Calculated properties

According to dielectric-dependent PBE0, amorphous Al0.6Be0.4O1.3 in contact with GaN (remark: a learned potential made the glass) has a calculated gate dielectric bandgap of 7.65 eV.